We ran PBEsol+DMFT on Fe6GaSn (space group P-6m2) and found that its largest long-lived d-shell local moment in the paramagnetic state is 1.820 μ_B and its largest instantaneous d-shell moment m_inst is 2.352 μ_B.
When Ti5Ni3 (space group Im-3m) is calculated with mBEEF, the V/N is 13.9 Å³ per atom.